Simulation summary

Task: estimate the r²SCAN+rVV10 result for Ac₆WO₁₂ (R-3, no. 148).
Answer: net magnetic moment μ 0.00 Bohr magnetons per atom